Within rev-vdW-DF2, boron nitride (BN) [Fmm2] (-1% strain applied along the [001] axis) is found to have a longest distance from N to its first shell of neighbours of 1.447 Å and a mean transverse strain of 0.003 %.
Within r2SCAN, Al1 In1 N2 [Pna21] (+1% strain applied along the [010] axis) is found to have a longest distance from N to its first shell of neighbours of 1.904 Å and a mean transverse strain of -0.288 %.
Within PBE, N6 Nb3 Ti2 V1 [Cm] (-3% biaxial strain parallel to (001)) is found to have a longest distance from N to its first shell of neighbours of 2.460 Å and a strain normal to the (001) plane of 2.781 %.
Within PBEsol, Mo1 N2 W1 [Imm2] (-1% strain applied along the [010] axis) is found to have a longest distance from N to its first shell of neighbours of 2.172 Å and a mean transverse strain of 0.284 %.
Al3 N2 P1 [Cmc21] (-1.5% strain applied along the [001] axis) was studied in PBE, where its longest distance from N to its first shell of neighbours equals 1.954 Å and its mean transverse strain equals 0.327 %.
Within PBE, Al1 N1 Zr3 [Cmcm] (-1% biaxial strain parallel to (001)) is found to have a longest distance from N to its first shell of neighbours of 2.322 Å and a strain normal to the (001) plane of 0.679 %.
Hf3Si3N8 [C2] (at 5 GPa) was studied in r2SCAN, where its longest distance from N to its first shell of neighbours equals 1.844 Å and its change in volume equals -2.511 %.
In1 N6 Sc5 [P2/m] (+0.8% biaxial strain parallel to (001)) was studied in PBEsol, where its longest distance from N to its first shell of neighbours equals 2.331 Å and its strain normal to the (001) plane equals -0.383 %.
Within PBEsol, SnGeSiN4 [Cm] (+0.5% biaxial strain in the (001) plane) is found to have a longest distance from N to its first shell of neighbours of 2.142 Å and a strain normal to the (001) plane of -0.189 %.
Within PBEsol, Cr2WMoN4 [Pmm2] (-0.75% biaxial strain in the (001) plane) is found to have a longest distance from N to its first shell of neighbours of 2.118 Å and a strain normal to the (001) plane of 0.407 %.
Within PBEsol, Cu2 N2 Sr1 [P2/m] (-1.5% biaxial strain parallel to (010)) is found to have a longest distance from N to its first shell of neighbours of 2.028 Å and a strain normal to the (010) plane of 0.906 %.
Within PBE, Hf1 N2 Zr1 [C2/m] (-3% strain applied along the [001] axis) is found to have a longest distance from N to its first shell of neighbours of 2.305 Å and a mean transverse strain of 0.682 %.